| crystal | case | method | remark | result |
|---|---|---|---|---|
| freestanding (100)-oriented tetragonal Hf<sub>0.5</sub>Zr<sub>0.5</sub>O<sub>2</sub> (P42/nmc) thin film with a thickness of 8 cation layers | indexed on a 3.6 × 3.6 × 5.2 Å cell, Hf and Zr in alternate planes, with 3 NH3 taken up on each face per 37 Å² cell | r2SCAN+rVV10 | not checked against measurements; the bare film is only metastable | energy change from the bare film (per NH3 taken up, negative if favorable) -1.197 eV |
| isolated slab with 6 metal-atom layers built from bulk ferroelectric Pca21 ZrO<sub>2</sub> in the (010) orientation | polar axis c, with 1 HCl taken up on each face per 27 Å² cell | PBEsol on r2SCAN+rVV10 geometries | not checked against measurements; the bare film is only metastable | energy change from the bare film (per HCl taken up, negative if favorable) -1.904 eV |
| c-HfO<sub>2</sub> (111) slab in vacuum (Fm-3m, 5 cation layers) | with 2 × (O replaced by NH) on each face per 44 Å² cell | LDA on r2SCAN+rVV10 geometries | not checked against measurements; the film left that phase as it relaxed, and what it became depends on the search; the bare film was held to its symmetry | energy change from the bare film (per O replaced by NH, taking up NH3 and giving off H2O, negative if favorable) 0.794 eV |
| a free-standing (001) film of 6 cation layers cut from θ (C2/m) Al2O3 | indexed on a 11.8 × 2.9 × 5.6 Å cell, 2×1 cell, with 1 H2O taken up on each face per 34 Å² cell | one-shot HSE06 on r2SCAN+rVV10 orbitals and geometries | the same calculation in r2SCAN+rVV10 missed its lab check | energy change from the bare film (per H2O taken up, negative if favorable) -2.362 eV |